DFT results

tetragonal AgIn5Se4S4 (space group P-42m, #111) was studied in HSE06 + SOC, where its undoped Seebeck coefficient at 600 K in the density-of-states scattering model equals -968 μV/K. tetragonal Sn3O4 (space group P42/mbc, #135) was studied in r2SCAN + SOC, where its undoped Seebeck coefficient at 900 K in the density-of-states scattering model equals -1011 μV/K. Within HSE06 + SOC, tetragonal SrSn3Te4 (space group P4/mmm, #123) is found to have an undoped Seebeck coefficient at 900 K in the density-of-states scattering model of 26 μV/K. cubic Sr4Bi6O19 (space group I23, #197) was studied in HSE06 + SOC (remark: The holes are so heavy that they may hop rather than move in bands, which the calculation assumes), where its undoped Seebeck coefficient at 900 K in the density-of-states scattering model equals -792 μV/K. Within HSE06 + SOC, trigonal Ca3TeSe2 (space group P-3m1, #164) is found to have an undoped Seebeck coefficient at 900 K in the density-of-states scattering model of -79 μV/K. Within HSE06 + SOC, Ba3SnP3 (space group P21/c) is found to have an undoped Seebeck coefficient at 600 K in the density-of-states scattering model of 625 μV/K. Within HSE06 + SOC, monoclinic TiSe3 (space group P21/m, #11) is found to have an undoped Seebeck coefficient at 300 K in the density-of-states scattering model of 203 μV/K and an undoped Seebeck coefficient at 900 K in the density-of-states scattering model of 12 μV/K. orthorhombic Rb2Au3Tl (space group Pmma, #51) was studied in HSE06 + SOC, where its undoped Seebeck coefficient at 300 K in the density-of-states scattering model equals -2 μV/K. Within r2SCAN + SOC, trigonal BaCa2Sb2 (space group P-3m1, #164) (remark: The undoped crystal's own electrons and holes change the coefficient by 10 μV/K or more up to 10¹⁸ per cm³ at 900 K, and the second set's often at heavier doping and lower temperature too. Those values hang on the gap, and on giving electrons and holes the same relaxation time. r2SCAN usually makes a gap too narrow. HSE06 gives these bands a gap of 1.62 eV) is found to have an undoped Seebeck coefficient at 600 K in the density-of-states scattering model of -716 μV/K. Within r2SCAN + SOC, trigonal MgSb4Te7 (space group P-3m1, #164) (remark: The undoped crystal's own electrons and holes change the coefficient by 10 μV/K or more up to 10¹⁸ per cm³ at 300 K, up to 10¹⁹ at 600 K and up to 10²⁰ at 900 K, and the second set's often at heavier doping and lower temperature too. Those values, of which some even have their sign reversed, hang on the gap, and on giving electrons and holes the same relaxation time. r2SCAN can close a real gap. HSE06 gives these bands a gap of 0.12 eV) is found to have an undoped Seebeck coefficient at 300 K in the density-of-states scattering model of 16 μV/K and an undoped Seebeck coefficient at 900 K in the density-of-states scattering model of -19 μV/K. Within HSE06 + SOC, rhombohedral Ag3VSe3S (space group R3m, #160) (remark: The electrons are so heavy that they may hop rather than move in bands, which the calculation assumes) is found to have an undoped Seebeck coefficient at 900 K in the density-of-states scattering model of 841 μV/K. rhombohedral InSbTe2 (space group R3m, #160) was studied in r2SCAN + SOC (remark: The undoped crystal's own electrons and holes change the coefficient by 10 μV/K or more up to 10²⁰ per cm³ at 300 K, up to 10²⁰ at 600 K and up to 10²⁰ at 900 K, and the second set's often at heavier doping and lower temperature too. Those values hang on the overlap, and on giving electrons and holes the same relaxation time. r2SCAN can close a real gap. HSE06 gives these bands no gap), where its undoped Seebeck coefficient at 900 K in the density-of-states scattering model equals -1 μV/K. orthorhombic MoCr2Si6 (space group C222, #21) was studied in HSE06 + SOC, where its undoped Seebeck coefficient at 600 K in the density-of-states scattering model equals 262 μV/K and its undoped Seebeck coefficient at 900 K in the density-of-states scattering model equals 278 μV/K. Within r2SCAN + SOC, monoclinic Ba2GeTe2S2 (space group P21/m, #11) (remark: The undoped crystal's own electrons and holes change the coefficient by 10 μV/K or more up to 10¹⁸ per cm³ at 900 K, and the second set's often at heavier doping and lower temperature too. Those values hang on the gap, and on giving electrons and holes the same relaxation time. r2SCAN usually makes a gap too narrow. HSE06 gives these bands a gap of 1.49 eV) is found to have an undoped Seebeck coefficient at 600 K in the density-of-states scattering model of -16 μV/K. Within HSE06 + SOC, BaCdSbF (space group P4/nmm) is found to have an undoped Seebeck coefficient at 300 K in the density-of-states scattering model of -886 μV/K.